First-principles data

crystal & space group & functional & C46 [GPa] \\
\hline
monoclinic CaNi₃ZnAl & P2/m & DFT-r2SCAN & -4.6 \\